Task: estimate the rev-vdW-DF2 result for NO on clean W(110) (molecular adsorption, coverage 0.88 nm⁻²) (remark: the same calculation in r2SCAN+rVV10 missed its lab check; at best metastable, as a reacted form is lower in r2SCAN+rVV10).
Answer: adsorption energy (negative if bound) -3.78 eV

Q: What does r²SCAN+rVV10 give for an inhibitor layer of methanesulfonic acid (bound by MeSO3H + OH* → CH3SO3* + H2O) on methylated amorphous SiO$_2$ with 2.8 Si-CH$_3$/nm² and 1.4 OH/nm² (model of SiOCH) (A = 1.45 nm² per cell) (remark: this method missed its lab check on layers' densities and losses; another form might fill its gaps; one patch of a glass that a learned potential made; the slab may have a lower form)?
A: The saturation coverage (until sites run out or further molecules gain over 0.5 eV less than the first) is 0.7 molecules per nm².

Q: What does RPBE//r²SCAN+rVV10 give for the reaction SiMe3(NMe2) → SiMe3* + NMe2* (dissociative adsorption) on uncovered MgO(100) surface (A = 1.41 nm² per surface cell) (remark: r2SCAN+rVV10 missed its lab check on barriers; the saddle covers only part of the step)?
A: The activation barrier (from the adsorbed state) is 1.56 eV, the transition-state energy (relative to the separated reactants) is 2.13 eV, the reverse barrier (from an intermediate) is -0.05 eV and the overall barrier (largest rise from any state to a later one) is 2.18 eV.

Q: What does hybrid DFT (HSE06) give for interstitial O in beta-Si3N4 (P63/m) (in its lowest form at each charge) (remark: not checked against measurements)?
A: The change in formation energy at a hydrostatic volume change of -1.5% (charge 0) is 61 meV, the change in formation energy at a hydrostatic volume change of +1.5% (charge 0) is -63 meV, the change in formation energy at -2% biaxial strain in the (001) plane (charge 0) is 79 meV, the change in formation energy at +2% biaxial strain in the (001) plane (charge 0) is -101 meV, the change in formation energy at -1% strain under uniaxial stress along [100] in the most favourable orientation (charge 0) is -33 meV and the change in formation energy at +1% strain under uniaxial stress along [100] in the most favourable orientation (charge 0) is -79 meV.

Q: What does DD-r²SCAN give for antisite As on the B sublattice in zincblende boron arsenide (most favourable atomic arrangement for each defect charge) (remark: not checked against measurements)?
A: The isotropic principal value of the elastic dipole (positive if it expands the crystal) (charge +2, Fermi level at the valence band top) is 15.6 eV.

Q: What does HSE06 ΔSCF on r²SCAN geometries give for a Ga atom (neighbours O at 1.91, 1.92, 1.95 and 2.12 Å; H at 1.57 Å; nearest metal Zn at 2.89 Å; 1.57 Å from the defect) at an O vacancy holding one H (charge -1; as H on metal; the missing O was bonded to 2 Ga and 1 Zn; nearest metals Zn at 1.5 Å, Ga at 1.7 Å, Ga at 2.1 Å, In at 3.3 Å and In at 3.8 Å) in reduced-density amorphous InGaZnO$_4$ (ρ = 5.24 g cm⁻³) (remark: not checked against measurements; a learned potential made the glass; metals trap two of the electrons, and in HSE06 such forms are almost never as stable as charge +1; without the cell's charged background, about 0.2 eV higher per unit of positive charge)?
A: The core-level Ga 2p binding-energy shift (relative to its element's mean in the defect-free film) is -0.44 eV.

Task: estimate the r²SCAN+rVV10 result for r-TiO$_2$ (rutile phase) (epitaxial (100) film, +1% in-plane biaxial strain, C2/m symmetry) (remark: not checked against measurements; its symmetry isn't settled).
Answer: share of O in the valence band edge 0.97 and share of Ti in the conduction band edge 0.96

Task: estimate the ωB97M-V//r²SCAN+rVV10 result for the reaction SiMe3(NMe2) → SiMe3* + NMe2* (SiMe3(NMe2) = (dimethylamino)trimethylsilane) on fluorine-functionalized amorphous HfO$_2$ at a coverage of 6.7 F/nm² (A = 1.19 nm² per cell) (remark: r2SCAN+rVV10 missed its lab check on barriers; a lower path may exist; one patch of a glass that a learned potential made; the slab has a lower form).
Answer: activation barrier (from the adsorbed state) 1.53 eV and transition-state energy (relative to the separated reactants) -0.14 eV

Task: estimate the r²SCAN+rVV10 result for polar orthorhombic (Pca21) ZrO$_2$ with Y on 6.25% of the cation sites and Nb on 6.25% of the cation sites ((001) film, +2% biaxial strain, Zr$_{28}$Y$_2$Nb$_2$O$_{64}$ SQS cell, single domain, axis 1 = long axis, axis 3 ∥ P (fluorite reference)) (remark: not checked against measurements).
Answer: elastic constant C44 79 GPa, elastic constant C55 63 GPa and elastic constant C66 94 GPa

Q: What does DFT (r2SCAN) give for a Ga atom (bonded to 4 O; to 5 O without the defect; 2.11 Å from the defect) at an O vacancy holding two H (charge +2; as one H on metal and a hydroxyl; the missing O was bonded to 3 In and 1 Ga; nearest metals In at 2.1 Å, Ga at 2.1 Å, In at 2.4 Å, In at 2.6 Å and In at 3.3 Å) in amorphous In-Ga oxide (In:Ga = 2:1) (remark: such values missed their lab check; a learned potential made the glass)?
A: The quadrupole coupling C_Q of ⁷¹Ga is 22.4 MHz and the field-gradient asymmetry η is 0.49.

Task: estimate the r²SCAN + a Boltzmann-Landauer line model result for a polycrystalline C11b MoSi2 interconnect line with no liner (depth-to-width ratio 2, at 295 K, specularity p = 0, grain length equal to conductor width) (remark: not checked against measurements; some of the line model's inputs missed their lab checks).
Answer: resistivity from phonon scattering 16.1 μΩ cm, resistivity added by wall scattering (10 nm wide trench) 45.6 μΩ cm and resistivity added by wall scattering (20 nm wide trench) 22.5 μΩ cm

Q: What does rev-vdW-DF2 give for Al(CH$_3$) adsorbed on the Co (0001) facet?
A: The shortest bond from adsorbate Al to surface Co is 2.42 Å, the Al-C bond length within the adsorbate is 1.95 Å and the C-H bond length within the adsorbate is 1.10 Å.